Calculated properties

HSE06 run on Rb4Au2BrCl [P2/m] finished: calculated minimum direct energy gap = 3.36 eV, calculated Eg^SOC = 3.24 eV, calculated direct band gap with SOC = 3.34 eV
r2SCAN run on CdF10Pb4 [R-3m] finished: calculated minimum direct energy gap = 4.38 eV, calculated Eg^SOC = 4.05 eV
HSE06 run on CaCuLaTe3 [Cmcm] finished: calculated minimum direct energy gap = 1.59 eV, calculated Eg^SOC = 1.06 eV, calculated direct band gap with SOC = 1.40 eV
HSE06 run on CoF3 [P4/mbm] finished: calculated minimum direct energy gap = 4.18 eV
HSE06 run on Cl7Cs4Pu [C2/m] finished: calculated minimum direct energy gap = 3.66 eV
HSE06 run on Ba2InLaSe4 [P2/m] finished: calculated minimum direct energy gap = 1.19 eV, calculated Eg^SOC = 0.51 eV
HSE06 run on witherite (BaCO3) [Pnma] finished: calculated minimum direct energy gap = 6.28 eV, calculated Eg^SOC = 6.28 eV
HSE06 run on F19Ga3Pb5 [I4cm] finished: calculated minimum direct energy gap = 6.36 eV, calculated Eg^SOC = 5.80 eV, calculated direct band gap with SOC = 5.89 eV
HSE06 run on OPaPo [P4/nmm] finished: calculated minimum direct energy gap = 0.33 eV
GW (G₀W₀@r2SCAN) run on CuAu-ordered Ga0.5Al0.5N finished: calculated minimum direct energy gap = 4.67 eV, quasi-particle pole strength at the valence band top = 0.79, spectral weight of the quasiparticle peak at the CBM = 0.83, calculated Eg^SOC = 4.67 eV, calculated direct band gap with SOC = 4.67 eV
HSE06 run on Ca2CoO6W [R3] finished: calculated minimum direct energy gap = 3.58 eV, calculated Eg^SOC = 3.32 eV
HSE06 run on Se3Sn2Sr [Pmc21] finished: calculated minimum direct energy gap = 0.69 eV, calculated Eg^SOC = 0.67 eV, calculated direct band gap with SOC = 0.67 eV